Task: estimate the r²SCAN result for Ru$_{2}$Ir$_{2}$Si$_{3}$P (P2$_{1}$/c, no. 14).
Answer: enthalpy of formation -0.66 eV per atom

Q: What does r2SCANh give for Cu16ZnGa6ZrB8S32 (C2)?
A: The atomic volume is 16.4 Å^3/atom.

Task: estimate the r²SCAN result for Zr$_{2}$Ta$_{4}$InC$_{4}$Sb (P3m1, no. 156).
Answer: atomic volume 15.1 Å^3/atom

Task: estimate the r²SCAN result for Ti$_{4}$Co$_{7}$Si$_{4}$ (Fd$\bar{3}$m, no. 227).
Answer: crystal density 6.59 g cm⁻³, decomposition energy (negative if stable) 46 meV atom⁻¹, energy of cohesion 5.35 eV per atom and total DOS at the Fermi energy 0.38 per eV per atom

Task: estimate the r²SCAN result for TiNbN$_{2}$ (P6$_{3}$/mmc, no. 194).
Answer: crystal density 6.94 g cm⁻³, energy of cohesion 6.76 eV per atom and total DOS at the Fermi energy 0.564 per eV per atom

Task: estimate the r²SCAN result for Mg$_{2}$Ti$_{2}$Ru(001) surface (I4/mmm, no. 139).
Answer: workfunction 3.02 eV

Task: estimate the HSE result for Cs7Zn12InSe16 (Cm).
Answer: atomic volume 29.1 Å^3/atom

Q: What does r²SCAN give for Tl$_{3}$Hf$_{2}$Zr$_{4}$N$_{4}$ (P$\bar{6}$m2, no. 187)?
A: The compression modulus is 148 GPa.

Q: What does HSE06 (on a learned potential's structures, which DFT didn't relax again where its forces were small, with any size correction from that potential's own relaxations, and in HSE06's lattice) give for LiScSiO4 (Pnma) (ion: Cu, by: interstitial, directions: 1)?
A: The lowest barrier to long-range interstitial Cu migration with the HSE06 hybrid functional is 1.40 eV.

Task: estimate the HSE result for Ca$_{3}$CoO$_{4}$ (I$\bar{4}$3m, no. 217).
Answer: calculated direct band gap 4.23 eV

Q: What does r²SCAN give for Cu$_{15}$Sb$_{4}$BTe$_{20}$ (I$\bar{4}$, no. 82)?
A: The magnetization M is 0.00 μB/atom.

Task: estimate the r²SCAN result for W2Mo2C3 (Pmn21) (no spin).
Answer: enthalpy of formation -0.06 eV per atom

Q: What does r²SCAN give for Li$_{4}$Zn$_{5}$Ga$_{2}$SiAs$_{8}$ (P$\bar{4}$2m, no. 111)?
A: The calculated bandgap energy is 0.73 eV.

Q: What does r²SCAN give for TlBa$_{2}$SbO$_{6}$ (C2/m, no. 12)?
A: The atomic volume is 14.9 Å^3/atom.

Task: estimate the r²SCAN result for ScHf2N2S2 (R-3m).
Answer: crystal density 7.60 g cm⁻³, decomposition energy (negative if stable) 82 meV atom⁻¹, energy of cohesion 6.58 eV per atom and total DOS at the Fermi energy 0.31 per eV per atom

Q: What does r²SCAN give for Ti2FeAl3 (P63/mmc)?
A: The crystal density is 4.28 g cm⁻³, the decomposition energy (negative if stable) is 45 meV atom⁻¹, the energy of cohesion is 4.51 eV per atom and the total DOS at the Fermi energy is 0.70 per eV per atom.

Task: estimate the HSE result for Lu$_{15}$RuW$_{8}$O$_{48}$ (P2, no. 3).
Answer: calculated bandgap energy 2.61 eV

Task: estimate the r2SCANh result for pseudobrookite Ga$_{2}$TiO$_{5}$.
Answer: calculated bandgap energy 4.35 eV

Q: What does r2SCAN+rVV10 give for MoZn$_{4}$In$_{7}$Sn$_{4}$Sb$_{15}$Br (P1, no. 1)?
A: The atomic volume is 32.0 Å^3/atom.

Task: estimate the r²SCAN result for Tl$_{2}$MoO$_{6}$ (P2/c, no. 13).
Answer: enthalpy of formation -1.36 eV per atom

Task: estimate the r²SCAN result for Na$_{2}$Ir$_{2}$O$_{7}$ (I4$_{1}$md, no. 109).
Answer: crystal density 6.91 g cm⁻³, decomposition energy (negative if stable) 132 meV atom⁻¹, energy of cohesion 4.25 eV per atom and total DOS at the Fermi energy 0.50 per eV per atom

Task: estimate the r²SCAN result for Ni6OsZn (Fm-3m).
Answer: atomic volume 11.2 Å^3/atom

Task: estimate the r²SCAN result for a dilute Cu solute in TiTa2N2 (R-3m).
Answer: solution energy of Cu 1.46 eV, dissolution energy of copper at saturation 1.46 eV, ΔV$_{rel}$(Cu) -2.2 Å³ and heat of solution at saturation minus that from the element 0.00 eV

Task: estimate the r²SCAN result for Nb$_{10}$C$_{7}$ (C2/m, no. 12).
Answer: crystal density 7.60 g cm⁻³, decomposition energy (negative if stable) 48 meV atom⁻¹, energy of cohesion 7.53 eV per atom and total DOS at the Fermi energy 0.34 per eV per atom